Simulation summary

At the DFT (r2SCAN) level, monoclinic Hf2IrGe in P2_1/m shows a lightness in the CIE L*a*b* color space of 74, an a* (CIELAB colour) of 1, a b* of 4 and a C* of 4.
At the DFT (r2SCAN) level, tetragonal LaPd2Sb2 in I4/mmm shows a lightness in the CIE L*a*b* color space of 78, an a* (CIELAB colour) of 0.00, a b* of 5 and a C* of 5.
At the DFT (r2SCAN) level, triclinic BaN4 in P-1 shows a lightness in the CIE L*a*b* color space of 78, an a* (CIELAB colour) of -5, a b* of 23 and a C* of 24.
At the DFT (r2SCAN) level, Mg3PtN in Pm-3m shows a lightness in the CIE L*a*b* color space of 77, an a* (CIELAB colour) of -11, a b* of -7 and a C* of 13.
According to DFT (r2SCAN), Cr3RuN in Pm-3m has a lightness in the CIE L*a*b* color space of 83, an a* (CIELAB colour) of 0.00, a b* of 7 and a C* of 7.
At the r2SCAN+rVV10 level, monoclinic Tl2InSe3 in C2/c shows a lightness in the CIE L*a*b* color space of 69, an a* (CIELAB colour) of 2, a b* of 5 and a C* of 6.
According to DFT (r2SCAN), monoclinic La8CuAu2 in C2/m has a lightness in the CIE L*a*b* color space of 86, an a* (CIELAB colour) of -1, a b* of 3 and a C* of 4.
At the DFT (r2SCAN) level, tetragonal RhCu3Al4 in P4/mmm shows a lightness in the CIE L*a*b* color space of 84, an a* (CIELAB colour) of 0.00, a b* of 3 and a C* of 3.
According to DFT (r2SCAN), hexagonal Sc3NiRu2In3 in P-62m has a lightness in the CIE L*a*b* color space of 76, an a* (CIELAB colour) of 1, a b* of -1 and a C* of 1.
According to DFT (r2SCAN), tetragonal Ca2IrAgN in P4/mmm has a lightness in the CIE L*a*b* color space of 77, an a* (CIELAB colour) of 1, a b* of -1 and a C* of 1.
According to r2SCAN+rVV10, SrAuSb in P63/mmc has a lightness in the CIE L*a*b* color space of 77, an a* (CIELAB colour) of 0.00, a b* of 2 and a C* of 2.
At the DFT (r2SCAN) level, hexagonal Zr2Fe3Rh in P6_3/mmc shows a lightness in the CIE L*a*b* color space of 82, an a* (CIELAB colour) of 1, a b* of 0.00 and a C* of 1.